molybdenum digermanide, (001) film, with a thickness of about 8 Å by PBE → electron work function 4.4 eV
alpha-tungsten by PBEsol → VRH Poisson's ratio 0.307, longitudinal sound speed in the polycrystalline material 5.147 km s⁻¹, transverse acoustic velocity vT in polycrystalline form 2.716 km s⁻¹, θD from the mean sound velocity 361.3 K; vs experiment: Poisson's ratio = 0.28 (bulk), longitudinal speed of sound = 5.22 km/s (ultrasonic), transverse speed of sound = 2870 m/s (bcc), Debye temperature = 388 K (calorimetric)